[r2SCAN+rVV10] Be8Se9 (C2/c): magnetic moment = 0.00 Bohr magnetons per atom
[r²SCAN] Gd6O(CO3)6(OH)4 (P3) (remark: the magnetic order is undecided): magnetic moment = 0.36 Bohr magnetons per atom
[r²SCAN] MgPd3Sb8 (R-3): magnetic moment = 0.00 Bohr magnetons per atom
[r²SCAN] BeSnN2 (Pna21): magnetic moment = 0.00 Bohr magnetons per atom
[vdW-DF-cx] SiTe2 (P-3m1): magnetic moment = 0.00 Bohr magnetons per atom
[r2SCAN+rVV10] Mg5InAl9Te20 (I-4): magnetic moment = 0.00 Bohr magnetons per atom
[r²SCAN] SrLa2Ge2Si (Cmcm): magnetic moment = 0.00 Bohr magnetons per atom
[r²SCAN] K2InGaSeS3 (C2/c): magnetic moment = 0.00 Bohr magnetons per atom
[r2SCAN+rVV10] SrTeO4 (Pbcn): magnetic moment = 0.00 Bohr magnetons per atom
[r²SCAN] ZnInSbO5 (Cmc21): magnetic moment = 0.00 Bohr magnetons per atom
[r²SCAN] Ti13C12Bi (P3m1): magnetic moment = 0.00 Bohr magnetons per atom
[r²SCAN] Hf3PdPtAuAl2Sb (P3m1): magnetic moment = 0.00 Bohr magnetons per atom
[r²SCAN] CsGa3Th3Te3 (P-31m): magnetic moment = 0.00 Bohr magnetons per atom
[GGA-PBEsol] NdNiGe (Pnma) (remark: 4f moments left out): magnetic moment = 0.00 Bohr magnetons per atom
[r²SCAN] KHfNbN3 (P4/nmm): magnetic moment = 0.00 Bohr magnetons per atom
[r2SCANh] Pr3CBr5 (C2/m) (remark: 4f moments left out): magnetic moment = 0.00 Bohr magnetons per atom